Calculated properties

protactinium(IV) chloride (space group I41/amd) | r²SCAN+rVV10 shifted to the HSE06 gap | onset of direct absorption at 1 per μm: 3.41 eV | calculated onset above band gap: 0.37 eV | onset of direct absorption at 10 per μm: 5.68 eV | direct absorption at 589 nm: 0.00 per μm | efficiency of an ideal solar cell 0.5 μm thick by direct absorption: 1.4 %
LaMnF7 (space group P21/c) | r²SCAN+U shifted to the HSE06 gap | onset of direct absorption at 1 per μm: 5.46 eV | calculated onset above band gap: 0.07 eV | onset of direct absorption at 10 per μm: 5.96 eV | direct absorption at 589 nm: 0.00 per μm | efficiency of an ideal solar cell 0.5 μm thick by direct absorption: 0.0 %
titanium(II) bromide (space group P-3m1) | r²SCAN+U+rVV10 shifted to the HSE06 gap | onset of direct absorption at 1 per μm: 2.81 eV | calculated onset above band gap: 0.21 eV | onset of direct absorption at 10 per μm: 2.83 eV | direct absorption at 589 nm: 0.00 per μm | efficiency of an ideal solar cell 0.5 μm thick by direct absorption: 5.0 %
Cs2RbMn2Br7 (space group I4/mmm) | r²SCAN+U+rVV10 shifted to the HSE06 gap | onset of direct absorption at 1 per μm: 4.82 eV | calculated onset above band gap: 0.38 eV | onset of direct absorption at 10 per μm: 5.07 eV | direct absorption at 589 nm: 0.00 per μm | efficiency of an ideal solar cell 0.5 μm thick by direct absorption: 0.0 %